1. Al2Co3Mo (P4/mmm, No. 123): optPBE-vdW mean atomic volume 12.1 Å³ per atom